Relaxed structures from a DFT study of CoCp(CO)2 adsorbed on bare Pd(111)

They can include metastable forms and reference structures, such as a clean host or a free molecule. Learned potentials proposed many of the starting structures, and made any amorphous part.

A slab (C7CoH5O2Pd64), relaxed in r2SCAN+rVV10 with the first 32 atoms held:
79
Lattice="11.0037 0 0 -5.5019 9.5295 0 0 0 28" pbc="T T F"
Pd 0 1.589 5
Pd 2.751 1.589 5
Pd 5.503 1.589 5
Pd 8.254 1.589 5
Pd -1.375 3.971 5
Pd 1.375 3.971 5
Pd 4.127 3.971 5
Pd 6.878 3.971 5
Pd -2.751 6.354 5
Pd 0 6.354 5
Pd 2.751 6.354 5
Pd 5.503 6.354 5
Pd -4.127 8.736 5
Pd -1.375 8.736 5
Pd 1.375 8.736 5
Pd 4.127 8.736 5
Pd 1.375 0.794 7.246
Pd 4.127 0.794 7.246
Pd 6.878 0.794 7.246
Pd 9.629 0.794 7.246
Pd 0 3.177 7.246
Pd 2.751 3.177 7.246
Pd 5.503 3.177 7.246
Pd 8.254 3.177 7.246
Pd -1.375 5.559 7.246
Pd 1.375 5.559 7.246
Pd 4.127 5.559 7.246
Pd 6.878 5.559 7.246
Pd -2.751 7.942 7.246
Pd 0 7.942 7.246
Pd 2.751 7.942 7.246
Pd 5.503 7.942 7.246
Pd 0 -0.001 9.47
Pd 1.373 2.402 9.504
Pd 4.125 2.379 9.478
Pd 6.874 2.378 9.471
Pd 9.627 2.377 9.471
Pd 0.003 4.764 9.514
Pd 2.738 4.756 9.512
Pd 5.492 4.757 9.473
Pd 8.249 4.763 9.473
Pd -4.125 7.144 9.47
Pd -1.357 7.131 9.506
Pd 1.365 7.133 9.512
Pd 4.105 7.131 9.478
Pd -2.751 9.527 9.473
Pd -0.002 9.524 9.478
Pd 2.743 9.521 9.47
Pd -0.011 1.548 11.731
Pd 2.764 1.562 11.73
Pd 5.503 1.581 11.736
Pd 8.244 1.576 11.723
Pd -1.409 3.947 11.718
Pd 4.134 3.956 11.745
Pd 6.868 3.955 11.728
Pd 5.514 6.342 11.712
Pd -2.78 6.35 11.735
Pd -4.123 8.724 11.735
Pd -1.386 8.746 11.733
Pd 1.374 8.741 11.739
Pd 4.132 8.734 11.709
Pd 2.781 6.363 11.774
Pd 1.373 3.917 11.86
Pd -0.038 6.367 11.863
C 0.907 3.752 13.787
C -0.382 6.086 13.801
H 3.923 7.12 13.794
Co 1.363 5.524 13.996
O 0.56 2.791 14.367
O -1.365 6.315 14.4
C 3.186 6.625 14.423
H 4.013 4.563 14.635
H 1.705 8.247 14.816
C 3.266 5.292 14.914
C 2.045 7.24 15.011
C 2.187 5.093 15.829
C 1.435 6.293 15.892
H 1.966 4.177 16.354
H 0.543 6.454 16.477

A slab (C7CoH5O2Pd64), relaxed in r2SCAN+rVV10 with the first 32 atoms held:
79
Lattice="11.0037 0 0 -5.5019 9.5295 0 0 0 28" pbc="T T F"
Pd 0 1.589 5
Pd 2.751 1.589 5
Pd 5.503 1.589 5
Pd 8.254 1.589 5
Pd -1.375 3.971 5
Pd 1.375 3.971 5
Pd 4.127 3.971 5
Pd 6.878 3.971 5
Pd -2.751 6.354 5
Pd 0 6.354 5
Pd 2.751 6.354 5
Pd 5.503 6.354 5
Pd -4.127 8.736 5
Pd -1.375 8.736 5
Pd 1.375 8.736 5
Pd 4.127 8.736 5
Pd 1.375 0.794 7.246
Pd 4.127 0.794 7.246
Pd 6.878 0.794 7.246
Pd 9.629 0.794 7.246
Pd 0 3.177 7.246
Pd 2.751 3.177 7.246
Pd 5.503 3.177 7.246
Pd 8.254 3.177 7.246
Pd -1.375 5.559 7.246
Pd 1.375 5.559 7.246
Pd 4.127 5.559 7.246
Pd 6.878 5.559 7.246
Pd -2.751 7.942 7.246
Pd 0 7.942 7.246
Pd 2.751 7.942 7.246
Pd 5.503 7.942 7.246
Pd 0.004 0.026 9.477
Pd 2.753 0.013 9.474
Pd 5.503 0.006 9.472
Pd 8.256 0.011 9.47
Pd -1.371 2.399 9.51
Pd 1.376 2.398 9.511
Pd 4.128 2.386 9.479
Pd 6.88 2.388 9.478
Pd -2.725 4.757 9.509
Pd 0.002 4.763 9.514
Pd 2.735 4.758 9.502
Pd 5.506 4.766 9.473
Pd -4.122 7.148 9.469
Pd 4.128 7.147 9.469
Pd -1.376 7.152 9.472
Pd 1.38 7.151 9.471
Pd 2.765 1.59 11.747
Pd 5.508 1.591 11.735
Pd 8.245 1.584 11.738
Pd 4.161 3.975 11.73
Pd 6.868 3.975 11.735
Pd -2.758 6.377 11.736
Pd 0 6.392 11.718
Pd 2.785 6.386 11.73
Pd 5.518 6.357 11.735
Pd -4.111 8.73 11.714
Pd 1.381 8.749 11.722
Pd 4.132 8.733 11.709
Pd -1.367 8.751 11.729
Pd 0.001 1.556 11.766
Pd -1.399 3.987 11.871
Pd 1.429 4.004 11.852
C -1.329 4.34 13.822
C 1.328 4.526 13.768
H 10.554 0.227 13.891
Co 0.096 3.177 13.991
H 2.081 1.038 14.34
O 1.938 5.352 14.338
C -0.148 1.082 14.488
O -2.043 5.02 14.459
C 1.189 1.485 14.759
C -1.019 1.93 15.228
H 8.906 1.887 15.216
C 1.141 2.575 15.675
C -0.219 2.851 15.976
H 1.994 3.117 16.053
H -0.585 3.628 16.629

A slab (C7CoH5O2Pd64), relaxed in r2SCAN+rVV10 with the first 32 atoms held:
79
Lattice="11.0037 0 0 -5.5019 9.5295 0 0 0 28" pbc="T T F"
Pd 0 1.589 5
Pd 2.751 1.589 5
Pd 5.503 1.589 5
Pd 8.254 1.589 5
Pd -1.375 3.971 5
Pd 1.375 3.971 5
Pd 4.127 3.971 5
Pd 6.878 3.971 5
Pd -2.751 6.354 5
Pd 0 6.354 5
Pd 2.751 6.354 5
Pd 5.503 6.354 5
Pd -4.127 8.736 5
Pd -1.375 8.736 5
Pd 1.375 8.736 5
Pd 4.127 8.736 5
Pd 1.375 0.794 7.246
Pd 4.127 0.794 7.246
Pd 6.878 0.794 7.246
Pd 9.629 0.794 7.246
Pd 0 3.177 7.246
Pd 2.751 3.177 7.246
Pd 5.503 3.177 7.246
Pd 8.254 3.177 7.246
Pd -1.375 5.559 7.246
Pd 1.375 5.559 7.246
Pd 4.127 5.559 7.246
Pd 6.878 5.559 7.246
Pd -2.751 7.942 7.246
Pd 0 7.942 7.246
Pd 2.751 7.942 7.246
Pd 5.503 7.942 7.246
Pd 0.002 0.013 9.475
Pd 2.752 0.006 9.471
Pd 5.505 0.011 9.47
Pd 8.256 0.026 9.477
Pd -1.375 2.398 9.512
Pd 1.377 2.386 9.479
Pd 4.129 2.388 9.478
Pd 6.882 2.399 9.51
Pd -2.748 4.763 9.514
Pd -0.016 4.758 9.503
Pd 2.755 4.766 9.473
Pd 5.527 4.757 9.508
Pd 1.377 7.147 9.469
Pd 4.131 7.148 9.469
Pd -4.126 7.152 9.473
Pd -1.371 7.151 9.471
Pd 0.014 1.59 11.748
Pd 2.757 1.592 11.735
Pd 5.495 1.585 11.738
Pd 1.41 3.975 11.73
Pd 4.117 3.975 11.735
Pd -2.75 6.393 11.718
Pd 0.034 6.386 11.731
Pd 2.767 6.357 11.735
Pd 5.494 6.377 11.736
Pd -1.37 8.749 11.722
Pd 1.381 8.733 11.709
Pd 4.141 8.73 11.714
Pd -4.118 8.751 11.729
Pd 8.254 1.556 11.766
Pd -1.323 4.005 11.853
Pd 6.853 3.989 11.87
C 6.923 4.348 13.82
C -1.423 4.525 13.77
H 7.829 0.221 13.88
Co 8.344 3.18 13.991
O -0.809 5.348 14.34
H 10.344 1.064 14.359
C 8.113 1.08 14.481
O 6.211 5.03 14.455
C 9.442 1.498 14.769
H 6.145 1.862 15.184
C 7.223 1.917 15.21
C 9.37 2.585 15.687
C 8.003 2.845 15.971
H -0.792 3.136 16.077
H 7.619 3.616 16.62

A slab (C7CoH5O2Pd64), relaxed in r2SCAN+rVV10 with the first 32 atoms held:
79
Lattice="11.0037 0 0 -5.5019 9.5295 0 0 0 28" pbc="T T F"
Pd 0 1.589 5
Pd 2.751 1.589 5
Pd 5.503 1.589 5
Pd 8.254 1.589 5
Pd -1.375 3.971 5
Pd 1.375 3.971 5
Pd 4.127 3.971 5
Pd 6.878 3.971 5
Pd -2.751 6.354 5
Pd 0 6.354 5
Pd 2.751 6.354 5
Pd 5.503 6.354 5
Pd -4.127 8.736 5
Pd -1.375 8.736 5
Pd 1.375 8.736 5
Pd 4.127 8.736 5
Pd 1.375 0.794 7.246
Pd 4.127 0.794 7.246
Pd 6.878 0.794 7.246
Pd 9.629 0.794 7.246
Pd 0 3.177 7.246
Pd 2.751 3.177 7.246
Pd 5.503 3.177 7.246
Pd 8.254 3.177 7.246
Pd -1.375 5.559 7.246
Pd 1.375 5.559 7.246
Pd 4.127 5.559 7.246
Pd 6.878 5.559 7.246
Pd -2.751 7.942 7.246
Pd 0 7.942 7.246
Pd 2.751 7.942 7.246
Pd 5.503 7.942 7.246
Pd 8.256 0 9.514
Pd 1.377 2.38 9.47
Pd 4.151 2.369 9.48
Pd 6.894 2.374 9.509
Pd 9.614 2.366 9.505
Pd -2.746 4.762 9.477
Pd 0.002 4.763 9.471
Pd 2.753 4.766 9.47
Pd 5.512 4.76 9.473
Pd -4.12 7.145 9.472
Pd -1.369 7.148 9.478
Pd 4.132 7.144 9.472
Pd 1.383 7.167 9.502
Pd -5.495 9.527 9.472
Pd -2.739 9.524 9.475
Pd 0.018 9.525 9.513
Pd 0.038 1.584 11.731
Pd 2.755 1.583 11.72
Pd -1.354 3.98 11.728
Pd 1.39 3.959 11.732
Pd 4.134 3.973 11.716
Pd 6.886 3.98 11.741
Pd -2.739 6.348 11.732
Pd 0.001 6.323 11.726
Pd 2.777 6.315 11.73
Pd 5.525 6.347 11.729
Pd -4.106 8.725 11.731
Pd -1.372 8.729 11.745
Pd 4.17 8.717 11.723
Pd 5.487 1.608 11.766
Pd 8.292 1.605 11.869
Pd 1.387 8.676 11.854
C 8.576 1.348 13.813
C 1.878 8.508 13.772
H 4.678 2.796 13.937
Co 6.844 0.728 13.99
H 3.964 0.223 14.309
O 9.528 1.604 14.449
O 2.279 7.57 14.354
C 5.218 2.06 14.524
C 4.824 0.712 14.748
C 6.401 2.3 15.276
H 6.955 3.227 15.296
C 5.759 0.126 15.648
C 6.734 1.103 15.986
H 0.242 8.633 15.993
H 7.581 0.966 16.639

A slab (C7CoH5O2Pd64), relaxed in r2SCAN+rVV10 with the first 32 atoms held:
79
Lattice="11.0037 0 0 -5.5019 9.5295 0 0 0 28" pbc="T T F"
Pd 0 1.589 5
Pd 2.751 1.589 5
Pd 5.503 1.589 5
Pd 8.254 1.589 5
Pd -1.375 3.971 5
Pd 1.375 3.971 5
Pd 4.127 3.971 5
Pd 6.878 3.971 5
Pd -2.751 6.354 5
Pd 0 6.354 5
Pd 2.751 6.354 5
Pd 5.503 6.354 5
Pd -4.127 8.736 5
Pd -1.375 8.736 5
Pd 1.375 8.736 5
Pd 4.127 8.736 5
Pd 1.375 0.794 7.246
Pd 4.127 0.794 7.246
Pd 6.878 0.794 7.246
Pd 9.629 0.794 7.246
Pd 0 3.177 7.246
Pd 2.751 3.177 7.246
Pd 5.503 3.177 7.246
Pd 8.254 3.177 7.246
Pd -1.375 5.559 7.246
Pd 1.375 5.559 7.246
Pd 4.127 5.559 7.246
Pd 6.878 5.559 7.246
Pd -2.751 7.942 7.246
Pd 0 7.942 7.246
Pd 2.751 7.942 7.246
Pd 5.503 7.942 7.246
Pd 0.003 0.027 9.479
Pd 2.754 0.013 9.473
Pd 5.504 0.006 9.471
Pd 8.256 0.012 9.471
Pd -1.368 2.399 9.513
Pd 1.378 2.398 9.512
Pd 4.129 2.386 9.477
Pd 6.882 2.388 9.478
Pd -2.727 4.758 9.505
Pd 0.003 4.764 9.513
Pd 2.733 4.757 9.504
Pd 5.504 4.767 9.473
Pd -4.123 7.148 9.47
Pd 4.127 7.148 9.469
Pd -1.376 7.152 9.472
Pd 1.379 7.152 9.471
Pd 2.769 1.589 11.745
Pd 5.509 1.592 11.735
Pd 8.249 1.588 11.74
Pd 4.154 3.974 11.73
Pd 6.861 3.976 11.733
Pd -2.764 6.383 11.735
Pd 0.006 6.394 11.718
Pd 2.78 6.382 11.73
Pd 5.511 6.357 11.734
Pd -4.11 8.731 11.712
Pd 1.383 8.75 11.724
Pd 4.131 8.732 11.709
Pd -1.365 8.753 11.728
Pd 0.01 1.558 11.774
Pd -1.409 4 11.86
Pd 1.418 3.998 11.862
H 0.047 0.19 13.792
C -1.332 4.47 13.791
C 1.335 4.455 13.795
Co -0.006 3.207 13.996
C 0.019 1.077 14.421
O -2.003 5.235 14.377
O 2.013 5.209 14.386
H 8.835 1.432 14.684
H 2.181 1.51 14.764
C 9.851 1.696 14.94
C 1.147 1.737 14.983
C -0.746 2.722 15.848
C 0.671 2.747 15.875
H -1.403 3.382 16.392
H 1.284 3.428 16.444

A slab (C7CoH5O2Pd64), relaxed in rev-vdW-DF2 with the first 32 atoms held:
79
Lattice="11.0752 0 0 -5.5376 9.5914 0 0 0 28.182" pbc="T T F"
Pd 0 1.599 5.033
Pd 2.769 1.599 5.033
Pd 5.539 1.599 5.033
Pd 8.308 1.599 5.033
Pd -1.384 3.997 5.033
Pd 1.384 3.997 5.033
Pd 4.154 3.997 5.033
Pd 6.923 3.997 5.033
Pd -2.769 6.395 5.033
Pd 0 6.395 5.033
Pd 2.769 6.395 5.033
Pd 5.539 6.395 5.033
Pd -4.154 8.793 5.033
Pd -1.384 8.793 5.033
Pd 1.384 8.793 5.033
Pd 4.154 8.793 5.033
Pd 1.384 0.799 7.293
Pd 4.154 0.799 7.293
Pd 6.923 0.799 7.293
Pd 9.692 0.799 7.293
Pd 0 3.198 7.293
Pd 2.769 3.198 7.293
Pd 5.539 3.198 7.293
Pd 8.308 3.198 7.293
Pd -1.384 5.595 7.293
Pd 1.384 5.595 7.293
Pd 4.154 5.595 7.293
Pd 6.923 5.595 7.293
Pd -2.769 7.994 7.293
Pd 0 7.994 7.293
Pd 2.769 7.994 7.293
Pd 5.539 7.994 7.293
Pd -0.001 0.012 9.532
Pd 2.768 0.007 9.533
Pd 5.537 0.014 9.531
Pd 8.305 0.027 9.536
Pd 1.384 2.403 9.537
Pd 4.154 2.405 9.539
Pd 2.765 4.799 9.533
Pd -4.156 7.199 9.531
Pd -1.385 7.2 9.53
Pd 1.381 7.196 9.527
Pd 4.151 7.195 9.528
Pd -1.384 2.416 9.568
Pd 6.927 2.418 9.572
Pd -0.025 4.789 9.568
Pd 5.556 4.79 9.566
Pd 8.306 4.793 9.577
Pd 0.013 1.599 11.814
Pd 2.77 1.605 11.807
Pd 5.532 1.602 11.811
Pd 8.315 1.57 11.831
Pd 1.398 4.001 11.803
Pd 4.125 4.006 11.805
Pd -2.765 6.434 11.787
Pd 0.014 6.421 11.796
Pd 2.766 6.402 11.806
Pd 5.514 6.431 11.798
Pd -4.149 8.81 11.8
Pd -1.382 8.807 11.798
Pd 1.383 8.79 11.78
Pd 4.159 8.792 11.782
Pd 6.874 4.035 11.942
Pd -1.357 4.014 11.958
C -1.431 4.327 13.929
C 6.979 4.523 13.882
H 8.819 0.195 14.027
Co 8.211 3.152 14.077
H 6.251 0.96 14.425
O 6.388 5.344 14.491
C 8.486 1.054 14.613
O -0.725 4.997 14.596
C 7.132 1.435 14.855
H -0.659 1.91 15.37
C 9.328 1.934 15.358
C 7.141 2.542 15.759
C 8.494 2.851 16.083
H 6.263 3.07 16.122
H 8.835 3.645 16.741

A slab (C7CoH5O2Pd64), relaxed in vdW-DF2 with the first 32 atoms held:
79
Lattice="11.5682 0 0 -5.7841 10.0183 0 0 0 29.4364" pbc="T T F"
Pd 0 1.671 5.257
Pd 2.892 1.671 5.257
Pd 5.785 1.671 5.257
Pd 8.677 1.671 5.257
Pd -1.446 4.175 5.257
Pd 1.445 4.175 5.257
Pd 4.339 4.175 5.257
Pd 7.231 4.175 5.257
Pd -2.892 6.68 5.257
Pd 0 6.68 5.257
Pd 2.892 6.68 5.257
Pd 5.785 6.68 5.257
Pd -4.339 9.184 5.257
Pd -1.446 9.184 5.257
Pd 1.445 9.184 5.257
Pd 4.339 9.184 5.257
Pd 1.445 0.835 7.618
Pd 4.339 0.835 7.618
Pd 7.231 0.835 7.618
Pd 10.123 0.835 7.618
Pd 0 3.34 7.618
Pd 2.892 3.34 7.618
Pd 5.785 3.34 7.618
Pd 8.677 3.34 7.618
Pd -1.446 5.844 7.618
Pd 1.445 5.844 7.618
Pd 4.339 5.844 7.618
Pd 7.231 5.844 7.618
Pd -2.892 8.349 7.618
Pd 0 8.349 7.618
Pd 2.892 8.349 7.618
Pd 5.785 8.349 7.618
Pd 5.783 0.014 9.95
Pd -4.341 7.518 9.946
Pd -1.447 7.519 9.946
Pd 1.442 7.514 9.945
Pd 4.336 7.513 9.946
Pd -0.002 0.013 9.95
Pd 2.891 0.007 9.953
Pd 8.674 0.031 9.957
Pd -1.446 2.527 9.995
Pd 1.445 2.51 9.956
Pd 4.338 2.512 9.957
Pd 7.234 2.529 9.997
Pd -0.035 4.997 10.001
Pd 2.889 5.012 9.952
Pd 5.816 4.996 10.003
Pd 8.676 5.001 10.017
Pd 8.682 1.648 12.345
Pd 0.017 1.665 12.332
Pd 2.894 1.673 12.326
Pd 5.773 1.668 12.324
Pd 1.463 4.178 12.319
Pd 4.312 4.181 12.323
Pd -2.889 6.725 12.293
Pd 0.017 6.707 12.307
Pd 2.892 6.684 12.325
Pd 5.763 6.716 12.31
Pd -4.334 9.2 12.318
Pd -1.442 9.197 12.318
Pd 1.446 9.182 12.297
Pd 4.344 9.184 12.298
Pd -1.414 4.186 12.545
Pd 7.187 4.205 12.537
C -1.5 4.421 14.602
C 7.29 4.575 14.581
H 8.947 0.187 14.7
Co 8.603 3.235 14.79
O -0.758 5.076 15.242
O 6.64 5.354 15.18
C 8.752 1.034 15.339
H 6.518 1.167 15.341
C 7.467 1.537 15.698
H -0.762 1.692 15.93
C 9.737 1.818 16.011
C 7.659 2.615 16.627
C 9.058 2.791 16.826
H 6.877 3.203 17.081
H 9.526 3.523 17.463
